Computed values

r2SCAN + spin-orbit coupling run on beta′-As₂Te₃ (remark: The undoped crystal's own electrons and holes change the coefficient by 10 μV/K or more up to 10¹⁹ per cm³ at 600 K and up to 10²⁰ at 900 K, and the second set's often at heavier doping and lower temperature too. Those values, of which some even have their sign reversed, hang on the gap, and on giving electrons and holes the same relaxation time. r2SCAN usually makes a gap too narrow. In the DFT code and without spin-orbit coupling, HSE06 gives these bands a gap of 0.62 eV) finished: ni at room temperature = 3.5e+16 cm^-3, ni at 600 K = 2.8e+18 cm^-3, ni at 900 K = 1.9e+19 cm^-3
r2SCAN + spin-orbit coupling run on tetragonal MgGaN in P4/nmm (remark: The undoped crystal's own electrons and holes change the coefficient by 10 μV/K or more up to 10²¹ per cm³ at 300 K, up to 10²¹ at 600 K and up to 10²¹ at 900 K, and the second set's often at heavier doping and lower temperature too. Those values, of which some even have their sign reversed, hang on the overlap, and on giving electrons and holes the same relaxation time. r2SCAN can close a real gap) finished: ni at room temperature = 4.8e+21 cm^-3, ni at 600 K = 4.8e+21 cm^-3, ni at 900 K = 4.8e+21 cm^-3
r2SCAN + spin-orbit coupling run on hexagonal CaAs in P6̄2m (remark: The undoped crystal's own electrons and holes change the coefficient by 10 μV/K or more up to 10¹⁹ per cm³ at 300 K, up to 10²⁰ at 600 K and up to 10²⁰ at 900 K, and the second set's often at heavier doping and lower temperature too. Those values, of which some even have their sign reversed, hang on the gap, and on giving electrons and holes the same relaxation time. r2SCAN can close a real gap. HSE06 gives these bands a gap of 0.27 eV) finished: ni at room temperature = 8.7e+18 cm^-3, ni at 600 K = 2.9e+19 cm^-3, ni at 900 K = 6.3e+19 cm^-3
r2SCAN + spin-orbit coupling run on tetragonal CuGa₃P₂Se₂ in P4̄m2 (remark: The undoped crystal's own electrons and holes change the coefficient by 10 μV/K or more up to 10¹⁹ per cm³ at 900 K, and the second set's often at heavier doping and lower temperature too. Those values hang on the gap, and on giving electrons and holes the same relaxation time. r2SCAN usually makes a gap too narrow. HSE06 gives these bands a gap of 1.53 eV) finished: ni at 600 K = 1.1e+16 cm^-3, ni at 900 K = 4.4e+17 cm^-3
r2SCAN + spin-orbit coupling run on orthorhombic Ag₂HgSnSe₂S₂ in Fmm2 (remark: The undoped crystal's own electrons and holes change the coefficient by 10 μV/K or more up to 10¹⁹ per cm³ at 300 K, up to 10²⁰ at 600 K and up to 10²⁰ at 900 K, and the second set's often at heavier doping and lower temperature too. Those values, of which some even have their sign reversed, hang on the gap, and on giving electrons and holes the same relaxation time. r2SCAN usually makes a gap too narrow. HSE06 gives these bands a gap of 0.59 eV) finished: ni at room temperature = 6.6e+17 cm^-3, ni at 600 K = 4.2e+18 cm^-3, ni at 900 K = 1.3e+19 cm^-3
HSE06 + spin-orbit coupling run on monoclinic La₂AuP₂O in C2/m finished: ni at room temperature = 4.7e+17 cm^-3, ni at 600 K = 8.2e+18 cm^-3, ni at 900 K = 2.9e+19 cm^-3
r2SCAN + spin-orbit coupling run on Ga4As3P in P-43m finished: ni at 900 K = 1.4e+16 cm^-3
r2SCAN + spin-orbit coupling run on monoclinic SnTeSe₄ in P2/m (remark: The undoped crystal's own electrons and holes change the coefficient by 10 μV/K or more up to 10²⁰ per cm³ at 300 K, up to 10²⁰ at 600 K and up to 10²¹ at 900 K, and the second set's often at heavier doping and lower temperature too. Those values hang on the overlap, and on giving electrons and holes the same relaxation time. r2SCAN can close a real gap. HSE06 gives these bands a gap of 0.22 eV) finished: ni at room temperature = 2.2e+19 cm^-3, ni at 600 K = 5.3e+19 cm^-3, ni at 900 K = 9.5e+19 cm^-3
r2SCAN + spin-orbit coupling run on tetragonal Cu₂ZnGeSe₄ in I4̄ (remark: The undoped crystal's own electrons and holes change the coefficient by 10 μV/K or more up to 10¹⁹ per cm³ at 600 K and up to 10²⁰ at 900 K, and the second set's often at heavier doping and lower temperature too. Those values, of which some even have their sign reversed, hang on the gap, and on giving electrons and holes the same relaxation time. r2SCAN usually makes a gap too narrow. HSE06 gives these bands a gap of 0.99 eV) finished: ni at room temperature = 1.2e+16 cm^-3, ni at 600 K = 8.4e+17 cm^-3, ni at 900 K = 6.6e+18 cm^-3
r2SCAN + spin-orbit coupling run on tetragonal AlSb in P4₂/mnm (remark: The undoped crystal's own electrons and holes change the coefficient by 10 μV/K or more up to 10¹⁸ per cm³ at 900 K, and the second set's often at heavier doping and lower temperature too. Those values hang on the gap, and on giving electrons and holes the same relaxation time. r2SCAN usually makes a gap too narrow. HSE06 gives these bands a gap of 1.12 eV) finished: ni at 600 K = 3.6e+15 cm^-3, ni at 900 K = 1.5e+17 cm^-3
HSE06 + spin-orbit coupling run on příbramite (CuSbSe₂) in Pnma finished: ni at 600 K = 3.3e+15 cm^-3, ni at 900 K = 2.6e+17 cm^-3
HSE06 + spin-orbit coupling run on MgSiAsP in I212121 finished: ni at 900 K = 3.8e+14 cm^-3
r2SCAN + spin-orbit coupling run on orthorhombic CaNb₂O₄ in Pbcm finished: ni at 900 K = 1.3e+16 cm^-3
r2SCAN + spin-orbit coupling run on monoclinic InAsSe₃ in C2/m (remark: The undoped crystal's own electrons and holes change the coefficient by 10 μV/K or more up to 10¹⁹ per cm³ at 600 K and up to 10²⁰ at 900 K, and the second set's often at heavier doping and lower temperature too. Those values, of which some even have their sign reversed, hang on the gap, and on giving electrons and holes the same relaxation time. r2SCAN usually makes a gap too narrow. HSE06 gives these bands a gap of 0.87 eV) finished: ni at room temperature = 1.1e+16 cm^-3, ni at 600 K = 1.7e+18 cm^-3, ni at 900 K = 1.1e+19 cm^-3
HSE06 + spin-orbit coupling run on IrSb3 in Im-3 finished: ni at 600 K = 1e+16 cm^-3, ni at 900 K = 2.9e+17 cm^-3
HSE06 + spin-orbit coupling run on L12 TiPt3 in Pm-3m finished: ni at room temperature = 6.8e+20 cm^-3, ni at 600 K = 7.5e+20 cm^-3, ni at 900 K = 8.8e+20 cm^-3